crystal	case	method	remark	base-10 logarithm of the equilibrium fractional coverage of the intact adsorbate at 250 °C, without reactions
amorphous SiO2 with 4.1 OH per 100 Å² of surface	CF3COOH adsorbed, cell footprint 1.45 nm², gas pressure set to 10 Pa	transition-state theory on ωB97M-V//r2SCAN+rVV10	not checked against measurements; one patch of a glass that a learned potential made; the slab has a lower form	-5.0